Calculated properties

Compound  Space group  System  Method  Remark  Result  observed
GaAlNAs  P3m1  at 6 GPa  r2SCAN  -  density of states within about 0.2 eV of the Fermi energy 0.108 states/eV per atom; direction-averaged Drude plasma frequency 2.353 eV; bare in-plane plasma frequency ωp,ab 2.556 eV; Drude plasma frequency for light polarized along c 1.881 eV; orientation-averaged ρλ product 49.92 10⁻¹⁶ Ω m²; basal-plane ρλ 39.81 10⁻¹⁶ Ω m²  -
ZnMg2O3  I4/mmm, #139  under 4 GPa pressure  HSE06  -  calculated lowest direct band-gap energy E_dir 5.392 eV  -
In4PAsSb2  Pmm2, #25  -  optPBE-vdW  -  formation energy from the elements -0.13 eV/atom  -
Ga5N3As2  R3m, #160  -  MACE-MPA-0 (machine-learned potential)  -  lowest optical-branch frequency at the BZ center (negative for an imaginary mode) 38.28 cm⁻¹  -
Bi6ZrHf2Ca3  C2/m, #12  -  LDA  -  density of states within about 0.4 eV of the Fermi energy 0.334 states/eV per atom  -
Sr2SbSnP  P2_1/m, #11  -  rMS-RPBEl  -  calculated energy band gap 0.45 eV  -
Zn5S3SeTe  R3m, #160  -  Stillinger-Weber (force field)  without LO-TO splitting  highest optical phonon frequency at Γ 450 cm⁻¹  -
kesterite SnZnAg2Te4  -  under biaxial strain of +2.25% in the (001) plane, other dimensions fixed  PET-OMat-S (machine-learned potential)  -  total energy per atom referenced to zero strain 8.257 meV/atom; half-trace of the in-plane stress tensor (compression negative) 1.674 GPa  -
Ba3SrCa2S6  Cm  -  r2SCAN  -  cell volume per atom 28.7 Å3/atom  -
YAsO3  R3m, #160  -  r2SCAN  doubtful  hole eff. mass (directional harmonic avg.) 2.903 m₀  -
InAuS2  R-3m, #166  -  r2SCAN  -  calculated lowest direct band-gap energy E_dir 1.475 eV  -
Al2BN2P  Imm2, #44  -  PBEsol0  -  calculated energy band gap 2.40 eV  -
AgPdSc  I4mm, #107  -  PBEsol  -  orientation-averaged ρλ product 11.72 10⁻¹⁶ Ω m²; basal-plane ρλ 12.38 10⁻¹⁶ Ω m²; c-axis resistivity scaling figure of merit (ρ0λ) 10.59 10⁻¹⁶ Ω m²; Poisson's ratio (Voigt–Reuss–Hill average) 0.360  -
AuLaGe2  R-3m, #166  -  SG4  -  cell volume per atom 21.1 Å3/atom  -
CuPt5Mg2  I4/mmm, #139  -  LDA (VWN)  -  calculated energy band gap 0.00 eV  -
PdNiGe  P4/nmm  -1% uniaxial strain along [001]  SevenNet-l3i5 (machine-learned potential)  -  cell volume per atom 13.9 Å3/atom  -
Ga2In4P5As  P3m1, #156  -  PBEsol+D3  -  cell volume per atom 24.0 Å3/atom  -
CuCd2Ti6  Fmmm, #69  -  r2SCAN+SOC  -  cell volume per atom 17.1 Å3/atom  -
AlAgKF6  C2, #5  -  r2SCAN  -  formation energy from the elements -2.79 eV/atom  -
BaAu3Ge  I4mm  -  optB88-vdW  doubtful: it includes the strain energy of another functional's geometry  formation energy from the elements -0.54 eV/atom  -
NiP2  Pnnm, #58  -  SCAN  -  density of states within about 0.2 eV of the Fermi energy 0.182 states/eV per atom  -
NbHfCa2N4  P2/m, #10  -  MACE-MPA-0 (machine-learned potential)  -  lowest optical-branch frequency at the BZ center (negative for an imaginary mode) -68.41 cm⁻¹  -
chalcopyrite CuBSe2  -  uniaxially strained by -3% along [110]  HSE06  -  calculated energy band gap 2.53 eV  -
PtSn2Se6  P-31m, #162  -  r2SCAN+rVV10  -  cell parameter a 6.539 Å; unit-cell edge length c 6.121 Å; crystal density 6.640 g/cm^3; average distance from each atom to its closest neighbor 2.559 Å; minimum first-shell coordination distance d_min of Pt 2.517 Å; longest Pt bond length in the first coordination shell 2.517 Å  -
PtNO2F6  Cmmm, #65  under 3 GPa pressure  HISS  -  total magnetic moment per atom 0.10 μB per atom  -
WLiNa2O3F3  R3, #146  -  r2SCAN  -  electron effective mass 3.20 m₀  -
HfZrTa2Ge2  I4mm  -  r2SCAN-L  -  cell volume per atom 18.5 Å3/atom  -
Al5RhRu4  P4/m, #83  -  SG4  -  cell volume per atom 13.2 Å3/atom  -
AlAu  P2_13, #198  lattice parameters set to PtAl values  HISS  -  calculated energy band gap 0.00 eV  unstrained AlAu (phase not stated): band gap 0 eV (metallic, no gap)
ZnPd3Mg2  P4/mmm, #123  -  HSE12  -  lowest optical-branch frequency at the BZ center (negative for an imaginary mode) 80.60 cm⁻¹  -
ZrTaC2  R3m, #160  -  SevenNet-0 (machine-learned potential)  -  formation energy from the elements -0.60 eV/atom  -
MoZrCN  P-6, #174  -  r2SCAN  -  formation energy from the elements -0.61 eV/atom  -